Computed values

compound  symmetry  functional  result
AlIn6As6Sb  R3m, no. 160  MACE-MPA-0 (machine-learned potential)  shear modulus (Hill average) 20.05 GPa; Young's modulus (Hill average) 53.10 GPa; elastic constant C11 82.92 GPa; elastic constant C12 36.54 GPa; elastic constant C13 30.68 GPa; elastic constant C33 91.22 GPa
ordered HgS0.8Te0.2  P3m1, no. 156  Stillinger-Weber (force field)  shear modulus (Hill average) 20.13 GPa; Young's modulus (Hill average) 54.48 GPa; elastic constant C11 88.13 GPa; elastic constant C12 49.51 GPa; elastic constant C13 46.17 GPa; elastic constant C33 96.60 GPa
WSiGe  P3212  DFT (PBEsol)  shear modulus (Hill average) 130.6 GPa; Young's modulus (Hill average) 324.7 GPa; elastic constant C11 381.9 GPa; elastic constant C12 84.77 GPa; elastic constant C13 143.2 GPa; elastic constant C33 401.3 GPa
Al2Rh3Fe  P4/mmm, no. 123  SevenNet-l3i5 (machine-learned potential)  shear modulus (Hill average) 44.05 GPa; Young's modulus (Hill average) 118.6 GPa; elastic constant C11 201.2 GPa; elastic constant C12 154.2 GPa; elastic constant C13 107.6 GPa; elastic constant C33 118.0 GPa
ZrCaSb  P4/nmm, no. 129  PET-OMat-S (machine-learned potential)  shear modulus (Hill average) 31.90 GPa; Young's modulus (Hill average) 80.75 GPa; elastic constant C11 94.61 GPa; elastic constant C12 51.56 GPa; elastic constant C13 32.11 GPa; elastic constant C33 97.04 GPa
CaAs2O6  P-31m  DFT (PBEsol)  shear modulus (Hill average) 66.28 GPa; Young's modulus (Hill average) 168.9 GPa; elastic constant C11 300.6 GPa; elastic constant C12 120.2 GPa; elastic constant C13 58.15 GPa
BiGa2Rh4Nb4Sb  I-4, no. 82  MACE-MPA-0 (machine-learned potential)  shear modulus (Hill average) 62.69 GPa; Young's modulus (Hill average) 166.4 GPa; elastic constant C11 227.8 GPa; elastic constant C12 124.9 GPa; elastic constant C13 124.2 GPa; elastic constant C33 241.3 GPa
AlAuNb  I4mm, no. 107  PET-OMAD-S (machine-learned potential)  shear modulus (Hill average) 52.97 GPa; Young's modulus (Hill average) 142.8 GPa; elastic constant C11 214.4 GPa; elastic constant C12 111.7 GPa; elastic constant C13 143.3 GPa; elastic constant C33 184.6 GPa